First-principles data

| Formula | Space group | Case | Theory | Remark | Result |
|---|---|---|---|---|---|
| WFeRu6 | P4/mmm | +2.25% shear strain between [001] and [110] | DFT (r2SCAN) | not the ground state | density of electronic states g(E) within roughly 0.4 eV on either side of the Fermi level 1.101 states/eV per atom; highest spin moment of any atom 2.943 Bohr magnetons; elastic strain energy 4.119 meV per atom; τ_shear 4.291 GPa |
| hexagonal MoFe5 | P-62m | - | DFT (PBEsol) | - | V/N 10.8 Å³/atom |
| monoclinic GaNF | C2/m | - | r2SCAN+rVV10 | - | directional harmonic mean hole mass ⟨1/m_h*⟩⁻¹ 2.235 m₀ |
| orthorhombic Ta3W13 | Amm2 | - | OFR2 | - | density of electronic states g(E) within roughly 0.4 eV on either side of the Fermi level 0.397 states/eV per atom |
| cubic ordered ScAs0.75P0.25 | Pm-3m | - | PET-OMat-S (machine-learned potential) | - | wavenumber of the lowest-lying optical phonon at the Brillouin zone centre (negative if imaginary) 107.1 cm^-1 |
| monoclinic C2N4O4S3 | C2/c | at 3 GPa | DFT (LDA) | - | theoretical minimum vertical band gap 1.470 eV |
| monoclinic Li2MgY3S6 | C2/m | - | DFT (r2SCAN) | - | theoretical band-gap energy 0.00 eV |
| orthorhombic Cd4ZnS4Te | Imm2 | - | DFT (PBEsol) | - | m_e* 0.09 m₀ |
| Hf4Pt2In5 | P2/m | -1.5% biaxial strain in the (001) plane | PET-OMAD-S (machine-learned potential) | - | V/N 20.2 Å³/atom |
| monoclinic Cu2HgSiSeS2Te | Cm | - | BEEF-vdW | - | V/N 23.5 Å³/atom |
| monoclinic CdHgZn6Te8 | Cm | +3% uniaxial deformation along [010] | PBEsol0 | - | theoretical minimum vertical band gap 1.911 eV |
| orthorhombic ZrPdSi | Pnma | (001) biaxial strain, ε_∥ = +4.5%, ε_⊥ = 0 | mBEEF | - | theoretical band-gap energy 0.00 eV |
| La3CdO4 | R-3m | on the lattice of Cm3CdO4 | DFT (PBEsol) | doubtful | density of electronic states g(E) within roughly 0.4 eV on either side of the Fermi level 0.324 states/eV per atom |
| La2GdAg | I4/mmm | - | PET-OMat-S (machine-learned potential) | - | single-crystal elastic constant C44 30.77 GPa; Poisson's ratio (Hill) 0.249; speed of sound (longitudinal, polycrystalline) 2.892 km s⁻¹; shear sound speed (polycrystalline) 1.671 km s⁻¹; elastic Debye temperature θ_D 175.7 K |
| monoclinic C4HN5 | P21/c | +1% uniaxial deformation along [100] | r2SCAN+D3(BJ)-ATM | - | directional harmonic mean hole mass ⟨1/m_h*⟩⁻¹ 5.859 m₀; elastic strain energy 0.041 meV per atom; uniaxial stress (+ tensile, − compressive) 0.118 GPa |
| rhombohedral Au3NbSe3Te | R3m | - | vdW-DF | - | theoretical minimum vertical band gap 1.237 eV |